| compound | symmetry | case | theory | remark | result | measured |
|---|---|---|---|---|---|---|
| SiC | P-6m2 | - | DFT (PBEsol) | - | density of states within about 0.2 eV of the Fermi level 0.289 states/eV per atom; mean Fermi velocity 10.82 10⁵ m/s; energy relative to the zinc blende structure 1236 meV/atom | - |
| BeZnSe₂ (beryllium zinc selenide) | #156 | - | DFT (PBE) | - | lowest optical phonon at the zone centre (negative if imaginary) 71.74 cm⁻¹ | - |
| SrAlSiH | #156 | -1.5% biaxial strain in the (0001) plane | PBEsol on HSE06 bands + spin-orbit coupling | doubtful | electron mobility at 300 K (mean over directions) 142.1 cm²/(V s); electron mobility at 300 K (in the strained plane, on average) 195.7 cm²/(V s); electron mobility at 300 K (normal to the strained plane) 34.92 cm²/(V s) | - |
| ZnTe (zinc telluride) | #216 | - | DFT (PBEsol) | - | shear modulus (Hill average) 24.18 GPa; Young's modulus (Hill average) 62.59 GPa; elastic constant C11 71.61 GPa; elastic constant C12 40.28 GPa; elastic constant C44 32.35 GPa | shear modulus 23.5 GPa, Young's modulus 61 GPa (literature aggregate value), C11 71.1 GPa (B3, single crystal, 295 K), C12 40.9 GPa (cubic), C44 31.2 GPa (cubic) |
| ScInGaN₃ (scandium indium gallium nitride) | #156 | - | GW (G₀W₀@PBEsol) | - | calculated smallest direct gap 2.580 eV | - |
| CuAu-ordered GaAlN₂ | - | +0.5% biaxial strain in the (001) plane | DFT (PBEsol) | - | volume 11 Å³/atom | - |
| ZnGeN₂ | #166 | +1% biaxial strain in the (0001) plane, other dimensions held | vdW-DF-C09 | - | calculated smallest direct gap 0.971 eV | unstrained ZnGeN2 (Pna21): band gap 3.4 eV (photoluminescence) |
| wurtzite InN | P63mc | - | PET-OMAD-S (machine-learned potential) | - | bulk modulus 130 GPa | bulk modulus 126 GPa (wurtzite) |
| CuPt-type InAlP₂ | - | - | DFT (PBEsol) | - | mean electron effective mass 0.32 m_e | - |
| AuCu3-type ScGa₃ | - | -2.25% biaxial strain in the (111) plane | PET-OMAD-S (machine-learned potential) | - | lowest optical phonon at the zone centre (negative if imaginary) 127.1 cm⁻¹ | - |
| fcc Li | - | +3.6% biaxial strain in the (110) plane | DFT-LDA | - | calculated band gap 0.0 eV | unstrained Li (phase not stated): band gap 0 eV (a metal, no gap) |
| half-Heusler ScPtSb | - | - | HSE06 hybrid DFT | - | calculated smallest direct gap 1.435 eV | - |